cubic InCo₄Se₈ [F4̄3m, no. 216], neutral missing selenium atom (VSe) (4-fold site), vs. pure elements, 26 atoms/cell; rMS-RPBEl (remark: doubtful: it includes the strain energy of another functional's geometry); ΔEf: 1.39 eV
Cr2TiHf2N5 [R-3m], neutral Hf-on-Ti antisite, 40-atom cell, from the pure elements; TM (remark: doubtful: it includes the strain energy of another functional's geometry); ΔEf: -0.05 eV
SnGeS2Se2 [P3m1], neutral Se-on-S antisite (next to 3 Ge), 24-atom cell, from the pure elements; r²SCAN+D3(BJ); ΔEf: 0.11 eV
tetragonal Pt₃Nb [I4/mmm, no. 139], neutral missing niobium atom (VNb), 36-atom supercell, Pt-rich conditions; DFT-HSE06 (remark: doubtful: it includes the strain energy of another functional's geometry); ΔEf: 0.82 eV
tetragonal ordered In₀.₄Ga₀.₆As₀.₆Sb₀.₄ [I4̄m2, no. 119], neutral gallium antisite on the indium site (GaIn), vs. pure elements, 30 atoms/cell; OFR2 (remark: doubtful: it includes the strain energy of another functional's geometry); ΔEf: 0.00 eV
trigonal Sn₂Pd₆P [P31m, no. 157], neutral interstitial carbon (Cᵢ), vs. pure elements, 27 atoms/cell; DFT-HSE06 (remark: doubtful: it includes the strain energy of another functional's geometry); ΔEf: 4.05 eV
BaSrMg4 [F-43m], neutral Mg vacancy, 24-atom cell, from the pure elements; SCAN+rVV10 (remark: doubtful: it includes the strain energy of another functional's geometry); ΔEf: 1.00 eV
W2Mo2P5As3 [Cm], neutral P vacancy (next to 2 Mo, 1 P and 2 W), 36-atom cell, from the pure elements; DFT-HSE06 (remark: doubtful: it includes the strain energy of another functional's geometry); ΔEf: 4.19 eV
tetragonal PbO [I4/m, no. 87], neutral missing oxygen atom (VO), 24-atom supercell, Pb-rich conditions; PET-OMAD-S (machine-learned potential) (remark: doubtful: it includes the strain energy of another functional's geometry); ΔEf: 1.12 eV
cubic Ni₄Sr₃Ge₄ [I4̄3m, no. 217], neutral germanium antisite on the nickel site (GeNi), vs. pure elements, 33 atoms/cell; optB86b-vdW (remark: doubtful: it includes the strain energy of another functional's geometry); ΔEf: 0.88 eV
trigonal Au₂PdLa₃Mg₃ [P31m, no. 157], neutral missing gold atom (VAu), vs. pure elements, 54 atoms/cell; rSCAN (remark: doubtful: it includes the strain energy of another functional's geometry); ΔEf: 2.30 eV
monoclinic PtRb₂As₂ [C2/c, no. 15], neutral platinum self-interstitial (Ptᵢ), vs. pure elements, 30 atoms/cell; r²SCAN+D3(BJ) (remark: doubtful: it includes the strain energy of another functional's geometry); ΔEf: 0.85 eV